Computed values

According to r²SCAN+U, TaMoO4 [Cmmm] has a bulk over shear modulus of 2.62, a longitudinal sound speed of 6.61 km/s, a transverse sound speed of 3.32 km/s, a mean sound speed of 3.73 km/s, a Debye temperature of 485 K and a minimum lattice thermal conductivity of 1.4 W/(m K).

At the DFT-r2SCAN level, Ti3TaMn2 [P4/mmm] shows a mean spins within spheres (Mn) of 1.31 μB.

According to r²SCAN+U, Co3MnO8 [P6_3mc] has an elastic constant (C11) of 313 GPa, an elastic constant (C12) of 106 GPa, an elastic constant (C13) of 98.3 GPa, an elastic constant (C33) of 228 GPa and an elastic constant (C44) of 83.7 GPa.

According to DFT-r2SCAN, Fe5Co3 [Pmmm] (remark: metallic, and in good metals electrons carry most of the heat) has a bulk over shear modulus of 1.73, a longitudinal sound speed of 6.54 km/s, a transverse sound speed of 3.74 km/s, a mean sound speed of 4.15 km/s, a Debye temperature of 549 K and a minimum lattice thermal conductivity of 1.5 W/(m K).

According to DFT-r2SCAN, Sc4GeTe2Se [P2/m] has an elastic constant (C46) of 16.5 GPa.

At the r²SCAN+rVV10 level, C3H10CdCl2O2S [Pna2_1] shows a theoretical least direct gap of 4.70 eV.

According to DFT-r2SCAN, CeZnSn [P6_3/mmc] has a states at the Fermi level per eV per atom of its element (Ce 5d) of 0.19, a states at the Fermi level per eV per atom of its element (Ce 4f) of 0.087, a states at the Fermi level per eV per atom of its element (Zn 3d) of 0.003, a states at the Fermi level per eV per atom of its element (Sn 5s) of 0.002 and a states at the Fermi level per eV per atom of its element (Sn 5p) of 0.037.

According to DFT-r2SCAN, LaPd2Si [Pnma] has an absorption of a small sphere in water (400 to 700 nm) of 16 μm²/μm³ and an absorption of a small sphere in water (700 to 1350 nm) of 4.5 μm²/μm³.